Calculated properties

crystal  symmetry  system  method  result
BiNi2O6  P-31m  -  r²SCANh  density 7.50 g/cm3; energy relative to the most stable decomposition products 118 meV/atom
Li$_{7}$Ag$_{2}$Ta$_{15}$O$_{44}$  R3  -  r²SCANh  V/N 11.9 Å³/atom
Ti$_{6}$PdAu  Pm$\bar{3}$  -  r2SCAN  rigidity modulus 63 GPa; Young's modulus E 164 GPa
NaHf6TaC6Bi2  P-3m1  (0001) surface  r2SCAN  electron work function 2.85 eV
ScHf$_{2}$GeSi$_{2}$  Cmcm  -  r2SCAN  incompressibility 136 GPa
ZnGaAlGeN4  P21  Cu on Ga's site  r²SCAN, against HSE06's band edges  donor energy level below the bottom of the conduction band 2.89 eV; acceptor energy level E$_{A}$ measured from the top of the valence band 1.78 eV; min(E$_{T}$ − E$_{V}$, E$_{C}$ − E$_{T}$) for the deepest defect level 1.76 eV
(1 0 3) TmTcN$_{2}$ surface  Pnma  -  RPBE  RPBE adsorption energy of O -1.27 eV
Be2Al5Si2As9  C222  -  HSE06  theoretical energy band gap 1.61 eV
LiBa2Mg2Al5N8  P-1  (01-1) surface, atoms: as cut  r2SCAN  depth of the valence band maximum below the vacuum level in semilocal DFT 2.32 eV; electron affinity χ from a semilocal functional -0.60 eV
YHf$_{2}$  P6/mmm  -  r2SCAN  V/N 24.9 Å³/atom
InGa$_{3}$Ge$_{2}$S$_{2}$  Pc  -  r2SCAN  formation energy per atom -0.35 eV/atom
Cs$_{3}$W$_{2}$N$_{5}$  P$\bar{3}$m1  -  r2SCAN  V/N 28.0 Å³/atom
KZnBe$_{3}$AsTe$_{3}$  P3m1  -  r2SCAN  net spin moment 0.00 Bohr magnetons per atom
Mg$_{2}$ScSbN$_{4}$  P2/c  -  HSE06  theoretical energy band gap 3.35 eV
Cs2TeO4  Pnma  -  r²SCAN+rVV10  density 4.73 g/cm3; energy relative to the most stable decomposition products -93 meV/atom; cohesive energy 3.79 eV/atom
CdSn$_{3}$Se$_{7}$  R$\bar{3}$  -  r²SCAN+rVV10  density 5.81 g/cm3; cohesive energy 3.25 eV/atom
Ba2Bi  I4/mmm  (112) surface  PBEsol  γ$_{surf}$ 0.42 J/m²
Ni3PtN  Pm-3m  (111) surface  r2SCAN  adsorption energy of intact H$_{2}$O (r²SCAN) -0.60 eV
(1 0 0) Cs$_{2}$Cd$_{6}$S$_{7}$ surface  P4$_{2}$nm  -  r²SCAN+rVV10  γ$_{surf}$ 0.43 J/m²
manganese dioxide  Pbca  -  r2SCAN  rigidity modulus 124 GPa; Young's modulus E 312 GPa
CaSn(PO$_{4}$)$_{2}$  C2/m  -  r²SCAN+U ΔSCF, scaled to measurement  predicted lowest Ce³⁺ 4f → 5d excitation energy 3.97 eV
(1 1 0) TaPd$_{12}$ surface  Im$\bar{3}$  -  r2SCAN  electron work function 4.74 eV
Ge$_{3}$SeS$_{2}$  Pnma  -  r²SCAN+rVV10  formation energy per atom -0.26 eV/atom
Ti$_{8}$Sn$_{15}$TeO$_{48}$  Cmm2  -  HSE06  formation energy per atom -2.11 eV/atom